Simulation summary

r²SCAN run on AgGe₃Sr₂ in Fmmm finished: states at the Fermi level per eV per atom of its element (Sr 4d) = 0.17, states at the Fermi level per eV per atom of its element (Ag 4d) = 0.013, states at the Fermi level per eV per atom of its element (Ge 4s) = 0.004, states at the Fermi level per eV per atom of its element (Ge 4p) = 0.13
r²SCAN run on AlHf₂Pd₉ in P4/mmm finished: states at the Fermi level per eV per atom of its element (Hf 5d) = 0.29, states at the Fermi level per eV per atom of its element (Pd 4d) = 0.12, states at the Fermi level per eV per atom of its element (Al 3p) = 0.13